Q: What does rSCAN give for the (110) surface of Cu4Zn (space group I4/m) (12.3 Å film)?
A: The workfunction is 4.4 eV.

Task: estimate the LDA result for a sheet of SnTaZrSe6.
Answer: workfunction 5.6 eV

Task: estimate the PBE result for the (110) surface of TaNbTc2 (space group Fm-3m) (4.5 Å film).
Answer: workfunction 4.4 eV

Q: What does PBEsol give for BiIn2 (11-20) (space group P-6m2, #187) (5.4 Å slab)?
A: The workfunction is 4.0 eV.

Task: estimate the r²SCAN result for ZrHf2CN2 (10-10) (space group P-3m1, #164) (11.2 Å slab).
Answer: workfunction 3.8 eV

Q: What does LDA give for C40 NbSi2 (0001) (space group P6_222, #180) (10.9 Å slab)?
A: The workfunction is 4.3 eV.
In experiments on NbSi2 (P6222), the work function is 4.18 eV (298 K).

Task: estimate the PBE result for Bi2GaIn (001) (space group P4_2/nmc, #137) (14.8 Å slab).
Answer: workfunction 4.4 eV

Q: What does PBEsol give for Hf2Ge (101) (space group I4/mcm, #140) (8.2 Å slab)?
A: The workfunction is 3.6 eV.

Task: estimate the LDA result for a (11-20) film of CuNi (thickness ≈ 7 Å, indexed as {110} in the underlying cubic cell).
Answer: workfunction 4.8 eV

Q: What does PBE give for AgCoSi4 (11-20) (space group R-3m, #166) (7.6 Å slab)?
A: The workfunction is 4.8 eV.

Q: What does PBE give for tetragonal LaC2 (110) (14.0 Å slab)?
A: The workfunction is 2.4 eV.

Task: estimate the PBE result for β-MnNi (110) (8.3 Å slab).
Answer: workfunction 4.6 eV

Task: estimate the PBE result for the (100) surface of orthorhombic PtSi (space group Pnma) (8.5 Å film).
Answer: workfunction 4.9 eV
In experiments on PtSi (Pnma), the work function is 5.4 eV (approximate mid-value of reported values).

Task: estimate the r²SCAN result for the (11-20) surface of GaSbP6 (space group R3m) (18.2 Å film).
Answer: workfunction 5.0 eV

Task: estimate the PBE result for NiAs-type CrSb (11-20) (6.0 Å slab).
Answer: workfunction 4.5 eV

Task: estimate the LDA result for NiPd (001) (space group C2/m, #12) (4.3 Å slab).
Answer: workfunction 5.4 eV